Calculated properties

r²SCAN predicts that Br3CsMg [No. 194] has a mass per unit volume of 3.975 g/cm³, a ⟨dNN⟩ of 2.903 angstrom, an a-axis length of 7.670 angstrom, a cell length c of 6.510 angstrom and an average Br-site bond length (2 nearest neighbors) of 2.670 angstrom. r2SCAN50 predicts that ScSbF6 [C2/m] (on the lattice of InSbF6) has a calculated band-gap energy of 8.7 eV. PET-OMat-S (machine-learned potential) gives Ag2AuCa3Pt3Sr3 [No. 5] (+2.4% (100) biaxial strain, out-of-plane dimension fixed) (remark: without LO-TO splitting) a highest-frequency Γ mode without LO–TO splitting of 165 cm-1. HSE06 predicts that Ti3NiRh2 [P4/mmm] has an average volume per atom of 14 Å^3/atom. LDA predicts that La2Ni2AsP [P-6m2] has a calculated band-gap energy of 0.0 eV. PBEsol+SOC predicts that CrGa [P213] (remark: not the ground state; doubtful) has a calculated band-gap energy of 0.0 eV. PBEsol gives hcp Ag (+2% (11-20) biaxial strain, out-of-plane dimension fixed) a mean density of states in a window of roughly ±0.2 eV centred on EF of 0.285 states/eV per atom, a mean Fermi speed of 13.40 10⁵ m/s, an energy relative to the unstrained structure of 10.35 meV atom⁻¹ and a mean in-plane normal stress in the tension-positive convention of 4.737 GPa. SevenNet-0 (machine-learned potential) gives Hf4InGaN2 [P-6m2] a bulk modulus K of 146 GPa. PET-OMAD-S (machine-learned potential) gives LuPPt [No. 187] a minimum optical phonon frequency ω_min at the Γ point (imaginary modes negative) of 91.88 cm-1. BEEF-vdW gives Al3Cl4O4V [No. 42] a net spin moment of 0.2 Bohr magnetons per atom. rVV10 predicts that B2C8HgN8 [No. 164] (+3% (0001) biaxial strain, out-of-plane dimension fixed) (remark: without LO-TO splitting) has a highest-frequency Γ mode without LO–TO splitting of 2252 cm-1. r²SCAN gives Au3Rh2 [No. 139] a mean density of states in a window of roughly ±0.2 eV centred on EF of 0.829 states/eV per atom, a spin polarization around the Fermi energy of -48.76 % and a max. atomic spin moment ms of 0.930 Bohr magnetons.